r²SCAN+D4 run on monoclinic InTe (indium monotelluride) (C2/m, No. 12), neutral vacancy on the Te sublattice (V_{Te}) (site 2 of 3), supercell of 36 atoms, under indium-rich conditions (remark: doubtful: it includes the strain energy of another functional's geometry) finished: defect formation energy = 1.30 eV